Calculations on a thin (100)-oriented layer of YRh2Ga2 (about 8 Å thick (on the ordered crystal's own axes)) with r²SCAN yield a vacuum work function of 4.02 eV.
Calculations on the (110) surface plane of Sr2CaMg3 (space group P4/mmm, #123) (5.7 Å film) with GGA-PBEsol yield a vacuum work function of 2.79 eV.